According to PBEsol+SOC, Mn$_{2}$Ni$_{4}$Au$_{2}$N [I4/mmm] (remark: not the ground state) has a total magnetic moment per atom of 0.91 μ_B/atom.
According to vdW-DF-cx, a (001)-oriented film of Rh$_{2}$Ni$_{3}$ (~13 Å thick ({110} of the parent cubic lattice), outermost Ni replaced by Pt) has a total magnetic moment per atom of 0.22 μ_B/atom.
According to r²SCAN, the (001) surface of RhCo2 [P4/nmm] (10.4 Å film) has a total magnetic moment per atom of 1.61 μ_B/atom.
According to HSE, CoAg (10$\bar{1}$0) [P$\bar{3}$m1] (film thickness 4.7 Å) has a total magnetic moment per atom of 0.99 μ_B/atom.
According to r²SCAN, Co$_{2}$AuCuN [P4/mmm] has a total magnetic moment per atom of 0.61 μ_B/atom.
At the r²SCAN level, the (100) surface of InCrO3 [Pnma] (10.7 Å film) (remark: not the ground state) shows a total magnetic moment per atom of 0.60 μ_B/atom.
According to WC, L10 FeNi (1 1 0) (film thickness 5.2 Å) has a total magnetic moment per atom of 1.78 μ_B/atom.
At the HSE level, CeCuOTe [P4/nmm] shows a total magnetic moment per atom of 0.25 μ_B/atom.
At the r²SCAN level, Cr$_{9}$CoIr$_{2}$ [Immm] (remark: doubtful: it relaxed to a cell whose proportions differ from the given one's by over 8%) shows a total magnetic moment per atom of 0.74 μ_B/atom.
At the PBEsol+SOC level, a (001)-oriented film of NdTeCl (thickness ~8 Å, S replacing the outermost Te atoms) shows a total magnetic moment per atom of 0.99 μ_B/atom.
At the HSEsol level, FeGeOSe [Pca21] (remark: not the ground state) shows a total magnetic moment per atom of 1.00 μ_B/atom.
According to GGA-PBEsol, BaV$_{2}$F$_{6}$ [P$\bar{3}$1m] (remark: not the ground state) has a total magnetic moment per atom of 0.67 μ_B/atom.
At the r²SCAN level, Pd$_{2}$Ni (0 0 1) [Immm] (film thickness 12.2 Å) shows a total magnetic moment per atom of 0.56 μ_B/atom.
According to BEEF-vdW, Ca$_{2}$CoO$_{3}$ [Immm] has a total magnetic moment per atom of 0.17 μ_B/atom.
According to AM05, a (001) film of YFe4Sn6 (about 9 Å thick (on the ordered crystal's own axes), with Pb for the outermost Sn) has a total magnetic moment per atom of 0.61 μ_B/atom.
According to N12-SX, MgVO3 [Cmcm] has a total magnetic moment per atom of 0.20 μ_B/atom.